rutile titanium dioxide, oxygen-site fluorine next to oxygen-site fluorine, charge +1, spin 1/2, about C1 symmetry, nucleus: Ti with 6 O at 1.86 to 2.03 Å, 2.87 Å from the atom with the most spin / DD-PBE0 on HSE06 geometries (remark: hardly checked against measurements for such a metal; this charge is never the stable one; the orbital term is left out, and may be large) / axial ⁴⁷Ti hyperfine coupling b (A∥ = a + 2b) -1.54 MHz
MgO (space group Fm-3m), Ti on Mg's site, charge +1, spin 1/2, about D4h symmetry, nucleus: Ti with 6 O at 2.01 to 2.09 Å, part of the defect and with the most spin / DD-PBE0 on HSE06 geometries (remark: transition-metal guests' couplings missed their lab check; the orbital term is left out, and may be large) / axial ⁴⁷Ti hyperfine coupling b (A∥ = a + 2b) 18.0 MHz
aluminum nitride, aluminum-site titanium, charge -1, spin 1, about C3v symmetry, nucleus: Ti with 4 N at 2.07 to 2.22 Å, part of the defect and with the most spin / r2SCAN on HSE06 geometries (remark: transition-metal guests' couplings missed their lab check; the orbital term is left out, and may be large; in a test radical the isotropic part was over 25% off the all-electron value) / axial ⁴⁷Ti hyperfine coupling b (A∥ = a + 2b) -4.09 MHz